Co3OsAl4 [Im-3m] was studied in PBEsol, where its E<sub>f</sub> equals -0.57 eV/atom. Within PET-OMAD-S (machine-learned potential), Ga<sub>2</sub>InAs<sub>2</sub>Sb [No. 119] is found to have an E<sub>f</sub> of -0.19 eV/atom. Within PET-OMAD-S (machine-learned potential), VNbC [No. 156] is found to have an E<sub>f</sub> of -0.49 eV/atom. ScInAlN<sub>3</sub> [No. 156] was studied in PW91, where its E<sub>f</sub> equals -0.85 eV/atom. Ti2VCN2 [P3m1] was studied in LDA (remark: doubtful: it includes the strain energy of another functional's geometry), where its E<sub>f</sub> equals -1.55 eV/atom. Within PET-OMat-S (machine-learned potential), TiNbC<sub>2</sub> [No. 166] is found to have an E<sub>f</sub> of -0.73 eV/atom. RuIr [No. 187] was studied in PET-OMAD-S (machine-learned potential), where its E<sub>f</sub> equals -0.02 eV/atom. Ga<sub>2</sub>AlAs<sub>2</sub>Sb [No. 119] was studied in PBE, where its E<sub>f</sub> equals -0.31 eV/atom.